Simulation summary

LAK run on ordered PbSe0.8Te0.2 (space group R-3m, no. 166), at 6 GPa finished: theoretical VBM–CBM gap = 0.76 eV
LAK run on HfTe2 (hafnium ditelluride) (space group P63mc, no. 186), -2% equibiaxial strain in (0001) finished: theoretical VBM–CBM gap = 0.00 eV
HSE06 hybrid DFT run on ordered Mg0.25Zn0.75Se (space group R3m, no. 160) finished: theoretical VBM–CBM gap = 2.50 eV
HSE06 hybrid DFT run on TiPd2 (space group I4/mmm, no. 139), [100] axis strained uniaxially by +3% finished: theoretical VBM–CBM gap = 0.00 eV